FeRhCo2 in I-4m2, tetragonal, (100) facet, 3.6 Å thick layer
functional: GGA-PBEsol
γ_surf: 2.66 J/m2

NaLiZnO2 in C2/m, (100) surface, 10.5 Å film
functional: r²SCAN
γ_surf: 0.56 J/m2

Li2PtF6 in P4_2/mnm, tetragonal, (100) facet, 4.6 Å thick layer
functional: PET-MAD-S 1.6 (machine-learned potential)
γ_surf: 1.19 J/m2

BaNiF6 in R-3m, rhombohedral, (11-20) facet, 3.7 Å thick layer
functional: r2SCAN+rVV10
γ_surf: 0.43 J/m2

La2PtAl6Si4 in R-3m, (10-11) surface, 10.8 Å film
functional: r2SCAN+SOC
remark: doubtful: it includes the strain energy of another functional's geometry
γ_surf: 1.22 J/m2

ThAu2In in Fm-3m, (110) surface, 5.0 Å film
functional: r²SCAN
γ_surf: 1.00 J/m2

Ti2Pt2InBi in I-42d, tetragonal, (110) facet, 4.4 Å thick layer
functional: GGA-PBEsol
γ_surf: 1.44 J/m2

Co2CuSn4 in R-3m, rhombohedral, (0001) facet, 8.7 Å thick layer
functional: r²SCAN
γ_surf: 0.87 J/m2

LaCrAs2 in R-3m, rhombohedral, (11-20) facet, 8.0 Å thick layer
functional: WC
remark: doubtful: it includes the strain energy of another functional's geometry
γ_surf: 1.24 J/m2

Nb5Pt4Cu in P4/mmm, tetragonal, (110) facet, 7.9 Å thick layer
functional: SG4
remark: doubtful: it includes the strain energy of another functional's geometry
γ_surf: 2.68 J/m2

SrIrIn2 in Cmcm, orthorhombic, (001) facet, 8.0 Å thick layer
functional: r2SCAN+SOC
remark: doubtful: it includes the strain energy of another functional's geometry
γ_surf: 0.92 J/m2

orthorhombic CaGeO3 perovskite, (001) facet, 10.5 Å thick layer
functional: HSE
remark: doubtful: it includes the strain energy of another functional's geometry
γ_surf: 1.19 J/m2

Li2PtO3 in C2/m, monoclinic, (010) facet, 13.5 Å thick layer
functional: HISS
remark: doubtful: it includes the strain energy of another functional's geometry
γ_surf: 3.79 J/m2

Hf2Zn2Ga in Cmmm, orthorhombic, (110) facet, 12.0 Å thick layer
functional: PET-MAD-S 1.6 (machine-learned potential)
γ_surf: 2.05 J/m2

TiW3 in Immm, orthorhombic, (010) facet, 8.9 Å thick layer
functional: DFT-LDA
remark: doubtful: it includes the strain energy of another functional's geometry
γ_surf: 3.27 J/m2

TlPtAsO6 in P312, trigonal, (11-20) facet, 7.6 Å thick layer
functional: r²SCAN
γ_surf: 1.47 J/m2